{"compound": "orthorhombic SrPd (001) surface", "space_group": "Cmcm", "system": "outermost layer SrPd, subsurface SrPd", "method": "r2SCAN", "mean in-plane tensile surface stress [N/m]": 0.8}
{"compound": "Fr2ZrW3O12", "space_group": "C2", "system": "Pm on Zr's site", "method": "DD-RSH-CAM", "remark": "4f levels left out", "(-/2+) thermodynamic transition level above the valence band edge [eV]": 2.21, "(-/2+) thermodynamic transition level below the conduction band edge [eV]": 3.44}
{"compound": "Ge3TeSe2", "space_group": "P3m1", "system": "(11-20) surface, ending in Ge3TeSe2 over Ge3TeSe2, from the bulk band edges", "method": "HSE06", "VBM depth below vacuum [eV]": 4.74}
{"compound": "BN", "space_group": "P63/mmc", "system": "N vacancy", "method": "HSE06", "remark": "The perfect crystal gains by a distortion that a defect or a carrier set off in another calculation, so it is probably unstable at 0 K, and these numbers are for the undistorted form; From another starting structure this defect rearranged the whole cell, so a lower form exists, its energies are upper limits, and its levels may be wrong", "(0/+) thermodynamic transition level above the valence band edge [eV]": 2.93, "(0/+) thermodynamic transition level below the conduction band edge [eV]": 1.84, "(-/0) thermodynamic transition level above the valence band edge [eV]": 4.01, "(-/0) thermodynamic transition level below the conduction band edge [eV]": 0.76}
{"compound": "cubic BaB6 (100) surface", "space_group": "Pm-3m", "system": "outermost layer a half-occupied layer of Ba, subsurface B", "method": "r2SCAN", "shift of the outer Ba atoms toward the vacuum, relative to the slab midplane [Å]": -0.05}
{"compound": "CaZn(CO3)2", "space_group": "R-3", "system": "F on O's site", "method": "r²SCAN with HSE06 band edges", "zero-phonon line for hole capture in charge state 0 [eV]": 3.76, "dFC (hole capture, initial charge state 0) [eV]": 2.85, "mean phonon energy ħω for hole capture at q = 0 [meV]": 67, "Huang–Rhys factor (lower bound) for hole capture in the 0 charge state": 42.7, "classical hole capture barrier from the configuration coordinate diagram (initial charge 0) [eV]": 0.07}
{"compound": "LuNi0.5Co0.5O3", "space_group": "Pnma", "system": "random alloy", "method": "r²SCAN+U", "average magnitude of the local Ni spin moment (atomic spheres) [μB]": 1.11}
{"compound": "cubic Pt2ZrIn (100) surface", "space_group": "Fm-3m", "system": "outermost layer a half-occupied layer of Pt, subsurface ZrIn", "method": "r2SCAN", "mean in-plane tensile surface stress [N/m]": 2.1}
{"compound": "monoclinic La2Ni2Zn3Al (100) surface", "space_group": "Cm", "system": "outermost layer La, subsurface ZnAl", "method": "r2SCAN", "workfunction [eV]": 2.47}
{"compound": "monoclinic HgZn2Se3", "space_group": "Cc", "system": "substitutional Al impurity at the Zn site (Al_Zn), site 4a at 0.0 0.42 0.0", "method": "HSE06", "(0/+) thermodynamic transition level above the valence band edge [eV]": 1.44, "(0/+) thermodynamic transition level below the conduction band edge [eV]": 0.00}
{"compound": "triclinic Na2Ba2UO2S4", "space_group": "P-1", "system": "O-site vacancy (V_O), in the growth that favours it most", "method": "r²SCAN with HSE06 band edges", "remark": "further charges may be stable", "E_form (EF at midgap) [eV]": 1.40}
{"compound": "wurtz-stannite Cu2ZnSiS4", "system": "antisite Cu on the Zn sublattice (Cu_Zn)", "method": "r²SCAN with HSE06 band edges", "(-/0) thermodynamic transition level above the valence band edge [eV]": 0.14, "(-/0) thermodynamic transition level below the conduction band edge [eV]": 2.53}
{"compound": "triclinic K5Na3Mo4O16", "space_group": "P1", "system": "Na self-interstitial (Na_i)", "method": "r²SCAN with HSE06 band edges", "remark": "further charges may be stable", "emission linewidth at 300 K for hole capture by the 0 charge state [eV]": 0.75}
{"compound": "Zn4Ta2O9", "space_group": "P-3c1", "system": "(10-10) surface, ending in Zn2O2 over O, from the bulk band edges", "method": "HSE06", "VBM depth below vacuum [eV]": 7.32}
{"compound": "Y3Pt2Ga9", "space_group": "Immm", "system": "(123) surface, ending in 2 Ga over Ga", "method": "r2SCAN", "workfunction [eV]": 4.15}
{"compound": "monoclinic CdZn2Te3 (101) surface", "space_group": "Cc", "system": "outermost layer Te, subsurface CdZn2Te", "method": "r²SCAN+rVV10", "γ_avg [J/m^2]": 0.41, "mean tensile surface stress averaged over in-plane directions [N/m]": 0.3}